First-principles data

4H-CdBr2, 2D sheet, 2-layer by rVV10 (remark: doubtful) => hole conductivity effective mass (directional harmonic mean) 0.933 mₑ
KRbAl2As2O [P-1] by PBEsol+D3(BJ) (remark: doubtful) => hole conductivity effective mass (directional harmonic mean) 0.412 mₑ